According to RPA@r2SCAN, Al2AuNi3 (space group No. 191) has an enthalpy of formation of -0.16 eV per atom.